Computed values

[DFT-PBEsol] tetragonal TaNi6Tl (space group P4/mmm, No. 123): V/N = 12.4 Å³ per atom
[SevenNet-l3i5 (machine-learned potential)] CsCO3 (space group R-3c): V/N = 24.3 Å³ per atom